First-principles data

Task: estimate the ωB97M-V/C-PCM//B3LYP-D4 result for the wet-etch step in which HCl in water breaks the Al-O bond of the Al2O3 cluster model AlF2(H2O)-OAl(OH)2(H2O) (explicit solvation by 3 extra waters, 1 molar etchant in preassociated form, bond from metal to entering group formed first) (remark: this method missed its lab check; the change with temperature is unreliable; the metal has fewer neighbors than in many solids, so may react far more easily than its film; the metal may hold too few waters; ωB97M-V's barriers on metals are below measured ones; forms with a further bridge, which can be much lower, were left out).
Answer: log10 of the Eyring rate per bond in s⁻¹ (80 °C, 1 mol/L of preassociated etchant) 3.9

Q: What does PBE0-D3(BJ)/SMD//B3LYP-D4 give for the aqueous oxidation of the Ge-Si bond of Ge(OH)-Si at a corner of a ten-atom cage cut from silicon and capped with H, as on a (111) face, with Si elsewhere (a cluster model of SiGe) by H2O2 (multistep oxidation in 1 M etchant with 3 extra explicit solvent waters) (remark: this method missed its lab check)?
A: The Gibbs energy of the product complex relative to the separated reactants (25 °C) is -389.8 kJ/mol.

Q: What does r2SCAN give for an ordered alloy with Be on 1 of 16 Ge sites in Ge [Fd-3m] (neutral Ge15Be cell of symmetry R3m, in tension along [111], other stresses relaxed) (remark: on a k-mesh that may miss the band edges)?
A: The computed band gap (from the highest filled to the lowest empty level, so zero if the guest adds carriers, at 25% tensile strain) is 0.00 eV.

Q: What does HSE06 on r²SCAN geometries give for an O atom (bonded to 2 Ga and 1 Zn; 3.44 Å from the defect) at an O vacancy holding one H (charge +1; as H on metal; the missing O was bonded to 4 Zn; nearest metals Zn at 1.7 Å, Zn at 1.9 Å, Zn at 2.1 Å, Zn at 2.4 Å and Zn at 3.4 Å) in amorphous gallium zinc oxide with an atomic Ga:Zn ratio of 1:2 (remark: such values missed their lab check; a learned potential made the glass; the sign means little, as η is near 1)?
A: The quadrupole coupling C_Q of ¹⁷O is 4.66 MHz.

Task: estimate the DD-PBE0 on HSE06 geometries result for the complex formed by boron replacing aluminum and zirconium replacing aluminum in AlN (charge -1, spin 1, about Cs symmetry, nucleus: Zr with 5 N at 2.13 to 2.60 Å, part of the defect and with the most spin) (remark: not checked against measurements; sensitive to the k-mesh).
Answer: quadrupole coupling eQVzz/h of ⁹¹Zr 23.7 MHz

Task: estimate the ωB97X-D3(BJ) result for the gas-phase protolysis Ti(CH3)2Cp2 + N2H4 → Ti(NH2NH)(CH3)2Cp + CpH.
Answer: Ti-C distance (reacting bond in the first reactant) 2.36 Å, Ti-C Mayer bond order (reacting bond in the first reactant) 1.91, Hirshfeld charge on the Ti in the first reactant 0.34 e, H-N distance (reacting bond in the second reactant) 1.02 Å and H-N Mayer bond order (reacting bond in the second reactant) 0.99

Task: estimate the optB88-vdW on rev-vdW-DF2 geometries result for an ordered monolayer of the alcohol C4H10O (R-OH → RO* + H*, R = butyl, H* on a surface anion) on adsorbate-free MgO(100) (surface density 3.25 molecules per nm², 2 in each cell) (remark: not checked against measurements; protons moved, so the layer isn't quite the equation's product).
Answer: reaction energy per molecule (from the uncoated surface and the gas, negative if favourable) -1.23 eV

Q: What does harmonic transition-state theory on rev-vdW-DF2 give for the dissociation of adsorbed CH3CH(CH3)OH into CH3CH(CH3)O* and H* on Ru(0001) bearing 1.3 hexafluoroacetylacetonate per nm² (1.59 nm² cell, hfac: hexafluoroacetylacetonate) (remark: this method missed its lab check on clean surfaces' barriers; the barrier may be too high, as the path starts above the reactants' lowest state; any barrier to entering the layer is left out; may be too fast, as any rise to the separated fragments isn't counted)?
A: The log10 of the reaction probability per collision from the gas (300 °C, if the layer doesn't block it) is -0.1.

Task: estimate the r2SCAN result for the complex formed by carbon replacing silicon and carbon replacing silicon in beta-Si3N4 (spin-polarized, total moment 0 μB at charge state 0 and 1 μB at charge state -1, not the lowest-energy structure but a metastable one at charge state 0) (remark: one charge is never the lowest (negative U); the pair isn't bound at some charges; such barriers missed their lab check, and real ones can be far lower).
Answer: classical capture barrier from the configuration-coordinate curves (electron capture at charge 0) 1.63 eV, Marcus capture barrier (electron capture at charge 0) 1.02 eV, classical capture barrier from the configuration-coordinate curves (hole capture at charge -1) 0.70 eV and Marcus capture barrier (hole capture at charge -1) 0.65 eV

Task: estimate the r2SCAN result for an In atom (with a share of the trapped electrons; neighbours O at 2.19, 2.23, 2.28, 2.35 and 2.39 Å; nearest metal Zn at 2.67 Å; 1.93 Å from the defect) at an O vacancy holding one H (charge -1; as H on metal; the missing O was bonded to 2 In and 2 Zn; nearest metals Zn at 1.9 Å, In at 1.9 Å, Zn at 2.1 Å, In at 2.4 Å and Zn at 2.7 Å) in amorphous indium zinc oxide with an atomic In:Zn ratio of 1:3 (remark: not checked against measurements; a learned potential made the glass; it may ionize in a larger cell; metals trap two of the electrons, and in HSE06 such forms are almost never as stable as charge +1; without the cell's charged background, about 0.2 eV higher per unit of positive charge; with the core hole its sign may differ).
Answer: initial-state In 1s binding-energy shift (relative to its element's mean in the defect-free film) 0.22 eV and initial-state In 1s binding-energy shift (relative to the same atom without the defect) 0.28 eV

Q: What does HSE06 give for interstitial O near the interface of amorphous HfO2 on amorphous In3GaZn2O8 (0.3 Å into the amorphous In3GaZn2O8 from interface 2, bonded to 1 Hf + 1 In + 1 O at charge 0, bonded to 2 Hf + 1 In at charge -2) (remark: one site in one model; its depth differs with its charge; this method missed its lab check)?
A: The isotropic O-17 hyperfine coupling of the atom with the most spin (charge state -1) is -52.8 MHz.

Task: estimate the HSE06 result for silver replacing aluminum in Al7BN8 [Cm, No. 8] (alloy with ordered site occupancy, 4b crystallographic site with 4 adjacent nitrogen atoms, 1.90 Å away on average).
Answer: distance from the Ag atom to its nearest neighbour, N (charge -1) 2.12 Å, displacement of the Ag atom from the lattice site (charge -1) 0.25 Å, distance from the Ag atom to its nearest neighbour, N (charge -2) 2.18 Å and displacement of the Ag atom from the lattice site (charge -2) 0.25 Å